DFT results

## TiN(100) (clean surface), reaction MoO2Cl2 → MoO2Cl* + Cl* at a full inhibitor layer of butylphosphonic acid (bound by BuPO3H2 → PC4H10O3* + ½ H2; 5.6 per nm²), less one molecule per cell,, supercell area of 1.78 nm²
optB88-vdW//r2SCAN+rVV10 results
remark: not checked against measurements; the adsorbed precursor is ionized, so this holds only at about one per cell
energy barrier with respect to the adsorbed state: 1.11 eV

## free pair of neutral iodine and gold atoms, lowest electronic state found, head-on collision, vs. center-of-mass energy
scalar-relativistic CCSD(T) results
remark: not checked against measurements
apsis of the collision at 1000 eV: 0.776 Å
apsis of the collision at 3000 eV: 0.570 Å

## GaTi₂N MAX phase, r2SCAN lattice parameters and atomic positions
LAK results
resistivity–mean free path product for transport along a, constant-λ approximation: 15.0 ×10⁻¹⁶ Ω m²
(ρ₀λ)_c, constant mean free path: 14.0 ×10⁻¹⁶ Ω m²
product of bulk resistivity and electron mean free path ρ_0λ (constant λ, conductivity averaged over directions): 14.6 ×10⁻¹⁶ Ω m²

## gas-phase reaction Al(Me-amd)3 + H2O → Al(OH)(Me-amd)2 + HMe-amd, Me-amd: N,N'-dimethylacetamidinato
PBE0-D3(BJ) results
remark: not checked against measurements; the saddle lies below the separated products; the reactants first form a complex; the barrier from the reactants' complex may be much higher
enthalpy of activation at 298 K (one step, relative to separated reactants): -31.7 kJ mol⁻¹
activation entropy at 298 K and 1 bar for a single step, relative to separated reactants: -203 J/(mol K)

## gaseous WCl5(NH2)⁻, doublet, anion of: amidopentachlorotungsten
ωB97X-D3(BJ) results
Hirshfeld charge on W: 0.46 e
lowest Hirshfeld partial charge on any Cl atom: -0.35 e
most positive Cl net atomic charge by Hirshfeld partitioning: -0.25 e
net charge on the amido ligand from Hirshfeld population analysis: -0.08 e
Hirshfeld ρ_s(W): 0.79
lowest Hirshfeld spin population on a single Cl atom: 0.00

## NiAl (Pm-3m), N trapped at a vacancy of Al
r2SCAN+rVV10 on rescaled r2SCAN geometries results
remark: not checked against measurements; the lone vacancy reconstructs, with one Ni atom moved from its own site to a site of Al
log10 of the vacancy-to-host-atom ratio at which half of the nitrogen is trapped at 100 °C: -16.3
log10 of the vacancy-to-host-atom ratio at which half of the nitrogen is trapped at 400 °C: -9.1
log10 of the vacancy-to-host-atom ratio at which half of the nitrogen is trapped at 800 °C: -5.7

## Ca5Pd6Ge6 (Im-3m), r2SCAN structure
PBEsol + Boltzmann transport with a constant mean free path results
remark: not checked against measurements
three-axis-averaged transverse orbital Δρ/ρ(0) at Bℓ = 100 T nm (ℓ the mean free path): 2.7 %
three-axis-averaged transverse orbital Δρ/ρ(0) at Bℓ = 1000 T nm (ℓ the mean free path): 60 %
orbital contribution to the longitudinal magnetoresistance at Bλ = 100 T nm, averaged over x, y and z: 1.5 %
orbital contribution to the longitudinal magnetoresistance at Bλ = 1000 T nm, averaged over x, y and z: 16 %

## niobium disilicide (P6₂22, hexagonal), freestanding 0.37-nm-thick (10-10)-oriented thin film, 5 atomic layers, symmetric Si termination, as-cut d_12 = 0.66 Å to the subsurface Si layer
DFT (r2SCAN) results
relaxed interlayer distance between layers 1 and 2 from the top: 0.895 Å
relaxed interlayer distance between layers 2 and 3 from the top: 0.358 Å
relaxed interlayer distance between layers 3 and 4 from the top: 0.358 Å

## a-In–Ga–Zn–O with cation ratio In:Ga:Zn = 2:1:1, In atom (bonded to 6 O and 1 H; to 6 O without the defect; 2.01 Å from the defect) at interstitial H (charge -1; as H on metal; nearest metals Ga at 1.9 Å, In at 2.0 Å, Zn at 2.5 Å, In at 3.0 Å and In at 3.1 Å)
LAK on r2SCAN geometries results
remark: such values missed their lab check, which had only other elements; a learned potential made the glass; usually not the lowest form at this charge
C_Q(¹¹⁵In): 123 MHz

## defective α-AlF₃(01-12) surface with one AlF₃ added as an ad-unit, reaction AlI2* + F* + HI(g) → AlI3* + HF(g) at the added Al atom (originally bonded to 5 F), cell area 1.92 nm²
r2SCAN+rVV10 results
remark: not checked against measurements; a state may be metastable
reaction energy of the ligand's uptake: 0.61 eV

## aqueous cleavage of the Hf-N bond of Hf(NH2)3-NHHf(NH2)3 (a cluster model of a nitrogen-rich nitride of Hf) by HF with H3O⁺, reactants plus 3 explicit H2O, preformed etchant complex conc. 1 M, incoming group attaches to the metal first
LC-ωPBE-D3(BJ)/SMD//B3LYP-D4 results
remark: this method missed its lab check; the metal has fewer neighbors than in many solids, so may react far more easily than its film; the metal may hold too few waters; ωB97M-V's barriers on metals are below measured ones; forms with a further bridge, which can be much lower, were left out
Gibbs free energy barrier at 25 °C (largest rise from the reactants or any preceding minimum): 46.6 kJ mol⁻¹
log10 of the per-bond transition state theory rate in s⁻¹ at 25 °C with 1 M preformed etchant complex: 4.6

## AlIn₃As₄ (P-43m, cubic), Zr(Al) defect, alloy with an ordered atomic arrangement
hybrid DFT (HSE06) results
nearest-neighbour Zr–As distance, charge state +1: 2.61 Å
Zr displacement from the ideal lattice site, charge state +1: 0.02 Å

## gas-phase dissociative ionization e⁻ + Si(iPr)F3 → Si(iPr)F2⁺ + F + 2 e⁻
CCSD(T)//ωB97X-D3(BJ) results
remark: not checked against measurements
thermochemical threshold at 0 K: 14.48 eV

## dissociation of SiBr₂I* into SiBrI* and Br* on Si-terminated hexagonal MoSi₂(10-11)
harmonic transition-state theory on r2SCAN+rVV10//rev-vdW-DF2 results
remark: the same calculation in rev-vdW-DF2 missed its lab check on barriers; the surface itself rearranges
log10 k_fwd (s⁻¹) at 200 °C: 8.8
log10 k_fwd (s⁻¹) at 300 °C: 9.5
log10 k_fwd (s⁻¹) at 400 °C: 10.0
common logarithm of the rate constant of the back reaction in s⁻¹ per site, at 300 °C and unit coverages: 1.8

## clean Ru(0001) surface, tetrakis(dimethylamido)hafnium adsorbed on a full inhibitor layer of trichloro(propyl)silane (bound by Si(nPr)Cl3 → SiC3H7Cl* + 2 Cl*; 1.3 per nm²), 1.57 nm² slab cell, gas phase at 10 Pa
transition-state theory on optB88-vdW//r2SCAN+rVV10 results
remark: not checked against measurements; the inhibitors move aside, over an unknown barrier; with estimated vibrations
log10(θ) at adsorption-desorption equilibrium for the intact molecule, 250 °C, reactions ignored: -3.2

## pristine (0001) facet of α-phase Al₂O₃, F atom (bonded to C, and to Al of the surface; one of 2 alike) of intact adsorbed hexafluoroacetylacetone (enol), adsorbed at an areal density of 0.73/nm²
HSE06 ΔSCF on r2SCAN+rVV10 geometries results
remark: its lab check passed, but had no case like this; at best metastable, as a reacted form is lower; a bond of the surface opens
F 1s core ionization energy (relative to the vacuum level of the surface with no adsorbate, calibrated using one experimental peak): 693.76 eV

## antipolar Pbca HfO₂ (211) slab in vacuum (5 cation layers), indices referred to a 10.0 × 5.2 × 5.0 Å cell, in-plane lattice parameters optimized, as-cut areas used, clean surfaces
LDA on r2SCAN+rVV10 geometries results
remark: not checked against measurements
surface energy per unit area (mean of both faces): 1.45 J m⁻²
E_rel (reference: bulk monoclinic P21/c): 432.4 meV per cation
energy of the parent bulk crystal relative to the bulk monoclinic (P21/c) phase: 28.9 meV per cation
vacuum-level difference ΔE_vac between the two sides (absolute value): 0.00 eV

## m-ZrO₂(-111) hydroxylated with 4.5 bridging OH nm⁻², reaction O-H* + Ru(tmm)(CO)3 → O-Ru(CO)3(tmm·H)* (Ru(tmm)(CO)3 = tricarbonyl(trimethylenemethane)ruthenium) at a full inhibitor layer of 3-hexyne (bound by hexyne + H* → C6H11*; 3.0 per nm²), 1.33 nm² slab cell, gas phase at 10 Pa
transition-state theory on optB88-vdW//r2SCAN+rVV10 results
remark: not checked against measurements; a higher saddle may lie on the way; with estimated vibrations
Arrhenius activation energy for reaction from the adsorbed state (250 °C): 3.47 eV
log k (base 10, k in s⁻¹) for the surface reaction from the adsorbed state at 250 °C: -20.2
log10 of the reverse rate constant in s⁻¹ at 250 °C: 6.1
log10 of forward reaction events per site per second at 250 °C, disregarding the reverse reaction: -28.7

## indium gallium zinc oxide (P2/m, monoclinic), Oᵢ-Ga(Zn) associate, Ga and Zn ordered in rows, charge 0, spin 1/2, about C1 symmetry, nucleus: O with 2 Ga at 1.82 to 1.88 Å and 1 Zn at 2.05 Å, 2.42 Å from the atom with the most spin
r2SCAN on HSE06 geometries results
remark: this charge is never the stable one; in a test radical the isotropic part was over 25% off the all-electron value
¹⁷O Fermi contact term: -25.7 MHz
¹⁷O dipolar hyperfine coupling T (A∥ = a_iso + 2T): -6.52 MHz

## V_O defect in amorphous Ga-Zn oxide, Ga/Zn = 5/1, 174-atom cell, configuration 7
HISS results
remark: a learned potential made the glass; not checked against measurements; the highest saddle's energy is only estimated
migration energy for long-range transport measured from the global-minimum site, charge state +2: 1.45 eV

## zinc-blende AlAs (F-43m), La on Al's site
hybrid DFT (HSE06) results
zero-phonon line energy E_ZPL for capture of an electron by the defect with charge +1: 1.70 eV
reorganisation energy λ for electron capture by a centre of charge +1: 0.43 eV
mean energy of the phonons coupled to electron capture by a center of charge +1: 24 meV
classical electron capture barrier ΔE_b (initial charge +1): 0.95 eV
photoluminescence peak energy for radiative recombination of a conduction-band electron with the defect in charge state +1: 1.27 eV
luminescence band width at room temperature for capture of an electron by the defect with charge +1: 0.36 eV

## C2H2 adsorbed on Rh(111)
r2SCAN+rVV10//rev-vdW-DF2 results
remark: the same calculation in rev-vdW-DF2 missed its lab check; the slab's lower magnetic state isn't used
energy of adsorption (negative = exothermic): -3.15 eV
formation energy referenced to gas-phase CH₄ and H₂: 1.76 eV

## bare Pt(111), reaction HfCpCl3 → HfCl3* + C5H5* (HfCpCl3 = trichloro(cyclopentadienyl)hafnium), 1.07 nm² cell
r2SCAN+rVV10 results
remark: not checked against measurements; its electronic state is in doubt
reaction energy before product desorption, relative to the separated reactants: -3.54 eV

## free pair of neutral nitrogen and arsenic atoms, lowest electronic state identified
scalar-relativistic r2SCAN results
energy of the second-lowest electron configuration found relative to the lowest at r = 0.125 Å: 0.25 eV
energy of the second-lowest electron configuration found relative to the lowest at r = 0.15 Å: 0.11 eV
energy of the second-lowest electron configuration found relative to the lowest at r = 0.2 Å: 0.59 eV
energy of the second-lowest electron configuration found relative to the lowest at r = 0.25 Å: 0.81 eV
energy of the second-lowest electron configuration found relative to the lowest at r = 0.3 Å: 0.35 eV
energy of the second-lowest electron configuration found relative to the lowest at r = 0.35 Å: 0.81 eV